Calculated properties

We ran HSE on Ca2Pd6Ga in C2/m (-2% uniaxial strain along [100]) and found that its N(E) within ~0.2 eV of EF is 0.243 states/eV per atom, its E_strain is 2.200 meV atom⁻¹ and its longitudinal stress in uniaxial tension (+) or compression (−) is -1.957 GPa.
We ran r²SCAN on Ti2Rh in I4/mmm, no. 139 and found that its N(E) within ~0.2 eV of EF is 0.422 states/eV per atom and its Fermi velocity averaged over the Fermi surface is 4.429 10⁵ m/s.
We ran LDA+SOC on BaIrGeO6 in P312, no. 149 (+2% isotropic strain within the (0001) plane) and found that its N(E) within ~0.2 eV of EF is 0.600 states/eV per atom, its largest local spin magnetic moment μ_spin is 0.320 Bohr magnetons and its maximum magnitude of the site-projected orbital moment is 0.113 Bohr magnetons.
We ran r²SCAN on HfTa2Ge2 in P4/mbm, no. 127 (uniaxial [110] strain of +2%, laterally clamped) and found that its N(E) within ~0.2 eV of EF is 0.248 states/eV per atom, its E_strain is 6.549 meV atom⁻¹ and its longitudinal stress in uniaxial tension (+) or compression (−) is 5.915 GPa.
When ordered Ba0.5Sr0.5ZnSn in P-3m1, no. 164 (-2.4% isotropic strain within the (0001) plane) is calculated with r²SCAN, the N(E) within ~0.2 eV of EF is 0.258 states/eV per atom, the E_strain is 11.89 meV atom⁻¹ and the average in-plane stress (tensile positive) is -2.607 GPa.
When plutonium disilicide in P6/mmm, no. 191 is calculated with PBEsol+SOC (remark: not the ground state), the N(E) within ~0.2 eV of EF is 1.806 states/eV per atom, the largest local spin magnetic moment μ_spin is 4.293 Bohr magnetons and the maximum magnitude of the site-projected orbital moment is 2.292 Bohr magnetons.
We ran TM on LaAu2Li2 in I4/mmm, no. 139 (+1.6% isotropic strain within the (001) plane) and found that its N(E) within ~0.2 eV of EF is 0.469 states/eV per atom, its E_strain is 2.473 meV atom⁻¹ and its average in-plane stress (tensile positive) is 1.287 GPa.
When BaAu2Al2 in P4/nmm (at 0.5 GPa) is calculated with GGA-PBEsol, the N(E) within ~0.2 eV of EF is 0.594 states/eV per atom.
We ran r²SCAN on Ag6CdAl in P4/mmm, no. 123 and found that its N(E) within ~0.2 eV of EF is 0.293 states/eV per atom.
We ran DFT-LDA on Hf2In2C in R-3m and found that its N(E) within ~0.2 eV of EF is 0.378 states/eV per atom.
We ran HSE on Yb2AgAuIn4 in Amm2, no. 38 (under uniaxial strain of -3% in the [010] direction) (remark: doubtful) and found that its N(E) within ~0.2 eV of EF is 0.269 states/eV per atom.
When LiZrPtIn in P4/nmm, no. 129 is calculated with GGA-PBEsol, the N(E) within ~0.2 eV of EF is 0.176 states/eV per atom, the Voigt–Reuss–Hill shear modulus is 42.80 GPa, the Young's modulus (Voigt–Reuss–Hill average) is 112.5 GPa, the elastic stiffness c11 is 179.3 GPa, the elastic stiffness c12 is 60.55 GPa and the elastic stiffness c13 is 66.50 GPa.
When Ni2PdAl in P4/mmm, no. 123 is calculated with GGA-PBEsol, the N(E) within ~0.2 eV of EF is 0.900 states/eV per atom, the Fermi velocity averaged over the Fermi surface is 2.639 10⁵ m/s, the spin polarisation near the Fermi level is -36.86 % and the largest local spin magnetic moment μ_spin is 0.293 Bohr magnetons.
We ran r²SCAN on Ta4V5 in I4/mmm, no. 139 and found that its N(E) within ~0.2 eV of EF is 1.510 states/eV per atom, its Voigt–Reuss–Hill shear modulus is 41.28 GPa, its Young's modulus (Voigt–Reuss–Hill average) is 115.7 GPa, its elastic stiffness c11 is 269.8 GPa, its elastic stiffness c12 is 157.6 GPa and its elastic stiffness c13 is 155.0 GPa.
When RhCo3Ni2 in Amm2, no. 38 (+2.4% isotropic strain within the (001) plane) is calculated with optB88-vdW, the N(E) within ~0.2 eV of EF is 0.934 states/eV per atom, the spin polarisation near the Fermi level is -55.09 % and the largest local spin magnetic moment μ_spin is 1.746 Bohr magnetons.
We ran r²SCAN on Cu3CoPt2Ni2 in Pmmm, no. 47 and found that its N(E) within ~0.2 eV of EF is 0.807 states/eV per atom, its spin polarisation near the Fermi level is -54.25 % and its largest local spin magnetic moment μ_spin is 2.137 Bohr magnetons.
When Zr2TaS5Te in Cm, no. 8 (-1% isotropic strain within the (001) plane) is calculated with rVV10 (remark: doubtful), the N(E) within ~0.2 eV of EF is 0.466 states/eV per atom.
We ran revTPSS on In3S4 in P-43m, no. 215 and found that its N(E) within ~0.2 eV of EF is 0.332 states/eV per atom.
We ran vdW-DF-C09 on TiNb4C4 in I4/m (-1% uniaxial strain along [110]) and found that its N(E) within ~0.2 eV of EF is 0.474 states/eV per atom.
When CaIr2In2 in I4/mmm (+3% uniaxial strain along [001], other dimensions held) is calculated with GGA-PBEsol, the N(E) within ~0.2 eV of EF is 0.469 states/eV per atom, the E_strain is 9.845 meV atom⁻¹ and the longitudinal stress in uniaxial tension (+) or compression (−) is 5.174 GPa.
When ScBiS in P4/nmm is calculated with DFT-LDA (remark: doubtful: the k-mesh, or the interpolation on it, may be too coarse), the N(E) within ~0.2 eV of EF is 0.128 states/eV per atom.
We ran vdW-DF-cx on W4C3 in R-3m, no. 166 (constrained to the V4C3 lattice) and found that its N(E) within ~0.2 eV of EF is 0.412 states/eV per atom.
When NbMoMgC in P-3m1 (on the lattice of NbMoInC) is calculated with MS0, the N(E) within ~0.2 eV of EF is 0.591 states/eV per atom.
We ran r²SCAN on NbV4Rh in F-43m, no. 216 (under uniaxial strain of -1.5% in the [001] direction) and found that its N(E) within ~0.2 eV of EF is 1.213 states/eV per atom, its E_strain is 1.745 meV atom⁻¹ and its longitudinal stress in uniaxial tension (+) or compression (−) is -2.629 GPa.
We ran r²SCAN on β-zirconium monosilicide in Cmcm, no. 63 (under uniaxial strain of -2% in the [001] direction) and found that its N(E) within ~0.2 eV of EF is 0.248 states/eV per atom, its Fermi velocity averaged over the Fermi surface is 5.233 10⁵ m/s, its E_strain is 4.491 meV atom⁻¹ and its longitudinal stress in uniaxial tension (+) or compression (−) is -4.197 GPa.
We ran GGA-PBEsol on ordered Sr0.5Ca0.5CuO2 in I4/mmm, no. 139 and found that its N(E) within ~0.2 eV of EF is 0.184 states/eV per atom.
When TiTa3B4 in Pmm2, no. 25 is calculated with GGA-PBEsol, the N(E) within ~0.2 eV of EF is 0.243 states/eV per atom.
When Fe5Si in P-3m1, no. 164 (-1% isotropic strain within the (0001) plane) is calculated with PBEsol+SOC, the N(E) within ~0.2 eV of EF is 0.823 states/eV per atom, the largest local spin magnetic moment μ_spin is 2.304 Bohr magnetons and the maximum magnitude of the site-projected orbital moment is 0.043 Bohr magnetons.
We ran PBEsol+SOC on CsRbOsCl4Br2 in I-4m2, no. 119 and found that its N(E) within ~0.2 eV of EF is 0.351 states/eV per atom, its largest local spin magnetic moment μ_spin is 1.014 Bohr magnetons and its maximum magnitude of the site-projected orbital moment is 0.298 Bohr magnetons.
We ran vdW-DF2 on NbRu4Mo5 in P4/mmm, no. 123 and found that its N(E) within ~0.2 eV of EF is 1.259 states/eV per atom.
When Mn2Fe5Al in I4/mmm, no. 139 is calculated with HSE12 (remark: doubtful: it relaxed to a cell whose proportions differ from the given one's by over 8%), the N(E) within ~0.2 eV of EF is 0.300 states/eV per atom, the spin polarisation near the Fermi level is -21.11 % and the largest local spin magnetic moment μ_spin is 4.152 Bohr magnetons.
We ran LAK on K2Au in P6/mmm and found that its N(E) within ~0.2 eV of EF is 0.375 states/eV per atom and its Fermi velocity averaged over the Fermi surface is 6.382 10⁵ m/s.